DFT results

With rev-vdW-DF2, we obtain for CoCp2 adsorbed on Co/Si-terminated CoSi(100) precovered with 14.1 Si per nm² (1.56 nm² cell) (remark: this method missed its lab check on clean surfaces) an adsorption energy (negative if bound) of -1.23 eV and a change in adsorption energy from the clean surface (positive if weaker) of 0.17 eV.
Calculations on Cr on Ti's site in rutile TiO2 (space group P42/mnm) (net spin 1 μB at charge +1 and 2 μB at charge 0) with r²SCAN (remark: depends on the cell's size; such values missed their lab check) yield an effective phonon energy (charge +1, along the +1/0 configuration coordinate) of 29 meV, a relaxation energy (charge 0, from the geometry of charge +1) of 0.88 eV, a Huang Rhys factor (charge 0, from the geometry of charge +1) of 29, an effective phonon energy (charge 0, along the +1/0 configuration coordinate) of 24 meV and an emission width at 0 K (electron capture at charge +1) of 0.47 eV.